First-principles data

| crystal | symmetry | method | elastic constant C44 [GPa] | νH | polycrystalline longitudinal elastic wave velocity vl [km s⁻¹] | speed of sound (shear waves, polycrystal) [km s⁻¹] | θD from elastic constants [K] |
|---|---|---|---|---|---|---|---|
| Eu₃ScPt₄ | P4/mmm | SevenNet-0 (machine-learned potential) | 19.90 | 0.406 | 2.913 | 1.158 | 139.1 |
| ordered Mg₀.₈Zn₀.₂Se | R3̄m | SevenNet-l3i5 (machine-learned potential) | 17.64 | 0.379 | 4.472 | 1.975 | 242.0 |
| KNaPo | P4/nmm | PET-MAD-S 1.6 (machine-learned potential) | 8.31 | 0.259 | 2.610 | 1.488 | 148.2 |
| RbNa2MnO4 | I-4 | PET-OMat-S (machine-learned potential) | 9.53 | 0.377 | 4.255 | 1.891 | 244.4 |